Calculated properties

| compound | symmetry | functional | electron density of states mass [m_e] | effective density of conduction states at 300 K [per cm³] | distance to the next conduction band [eV] | hole mass [m_e] | hole density of states mass [m_e] | effective density of valence states at 300 K [per cm³] |
|---|---|---|---|---|---|---|---|---|
| monoclinic Cu<sub>2</sub>B<sub>2</sub>Se<sub>3</sub>S | C2 | DFT (r2SCAN) | 0.46 | 7.8e+18 | 0.91 | 0.48 | 0.67 | 1.4e+19 |